orthorhombic HfO2 (space group Pca21), Y(Hf)-Ta(Hf) complex by DFT-HSE06 => charge-state transition level (1+/0) referenced to the VBM 0.44 eV, charge-state transition level (1+/0) under the CBM 5.65 eV, charge-state transition level (0/1-) referenced to the VBM 4.81 eV, charge-state transition level (0/1-) under the CBM 1.28 eV